Within GGA-PBEsol, a lead-for-scandium substitution (site 2 of 4) in Sc4Sr3O9 [R3] (1-in-8 replacement) (remark: doubtful) is found to have a net μ_spin per cell of 0.124 μ_B and a largest on-site spin moment of 0.021 μ_B.
A neutral Cu interstitial in FrLiPo [P4/nmm] (24-atom cell) was studied in GGA-PBEsol (remark: doubtful), where its net μ_spin per cell equals 0.000 μ_B and its largest on-site spin moment equals 0.000 μ_B.
A mercury-for-aluminum substitution in AlIn2ScN4 [R3m] (1-in-4 replacement) was studied in GGA-PBEsol, where its net μ_spin per cell equals 1 μ_B and its largest on-site spin moment equals 0.155 μ_B.
Within GGA-PBEsol, a neutral fluorine vacancy defect in FeRaLiF6 [P312] (supercell of 27 atoms) is found to have a net μ_spin per cell of 14 μ_B and a largest on-site spin moment of 3.930 μ_B.
A neutral indium vacancy defect in Al3InP3As [R3m] (supercell of 32 atoms) was studied in GGA-PBEsol (remark: doubtful: the moment doesn't fit the electron count, so bands are partly filled on this k-mesh), where its net μ_spin per cell equals 0.631 μ_B and its largest on-site spin moment equals 0.265 μ_B.
A bismuth-for-calcium substitution in MnCaC2O6 [R-3] (1-in-4 replacement) was studied in WC, where its net μ_spin per cell equals 21 μ_B and its largest on-site spin moment equals 4.546 μ_B.
Within GGA-PBEsol, a neutral Ni-on-U antisite in UNiO4 [Imma] (24-atom cell) (remark: doubtful: the moment doesn't fit the electron count, so bands are partly filled on this k-mesh) is found to have a net μ_spin per cell of 3.336 μ_B and a largest on-site spin moment of 1.088 μ_B.
Within GGA-PBEsol, an antimony-for-silicon substitution in reidite (zirconium orthosilicate) [I4_1/a] (1-in-8 replacement) is found to have a net μ_spin per cell of 1 μ_B and a largest on-site spin moment of 0.173 μ_B.
Within r²SCAN+rVV10, a mercury-for-indium substitution (site 2 of 2) in In2ScNaCl6 [R3] (1-in-8 replacement) is found to have a net μ_spin per cell of 1 μ_B and a largest on-site spin moment of 0.461 μ_B.
A neutral antimony vacancy defect in Bi2Sb2SeTe5 [C2/m] (supercell of 40 atoms) was studied in HSE06+D3(BJ) (remark: doubtful), where its net μ_spin per cell equals 0.243 μ_B and its largest on-site spin moment equals 0.034 μ_B.
A tellurium-for-bromine substitution in Cs2GeCl5Br [I4mm] (1-in-4 replacement) was studied in optB88-vdW, where its net μ_spin per cell equals 1 μ_B and its largest on-site spin moment equals 0.806 μ_B.
Within LAK, a niobium-for-antimony substitution in SnSb2Te4 [R-3m] (1-in-8 replacement) is found to have a net μ_spin per cell of 2 μ_B and a largest on-site spin moment of 1.583 μ_B.